We ran optB86b-vdW on cubic intermetallic Rh7Al [Fm-3m] and found that its cell volume per atom is 14 Å^3/atom.
We ran HSE06 hybrid DFT on monoclinic AlGaIn2P3Sb [Cm] ((001) biaxial strain, ε = -2%) and found that its cell volume per atom is 24 Å^3/atom.
When monoclinic Sc6Si2SnTe3 [C2/m] is calculated with rev-vdW-DF2 (remark: doubtful: it includes the strain energy of another functional's geometry), the mixing enthalpy with respect to R-3m Sc2SiTe and R-3m Sc2SnTe is 6.615 meV/atom.
We ran PBEsol+D3(BJ) on Ga3As2Sb [Pmn21] and found that its calculated bandgap is 0.0 eV.
We ran GGA-PBEsol on hexagonal intermetallic ScAg2Al3 [P6/mmm] (fixed ScCu2Al3 cell) (remark: without LO-TO splitting) and found that its highest-frequency Γ mode without LO–TO splitting is 545 cm-1.
We ran DFT-LDA on Li2SiS3 [Cmc21] and found that its calculated bandgap is 2.9 eV.
When Zn2CdHgS3Se [Pm] (-2.4% biaxial strain in the (001) plane) is calculated with r2SCAN meta-GGA (remark: without LO-TO splitting), the highest-frequency Γ mode without LO–TO splitting is 326 cm-1.
When tetragonal intermetallic SnPb3 [P-4m2] is calculated with GGA-PBEsol, the cell volume per atom is 40 Å^3/atom.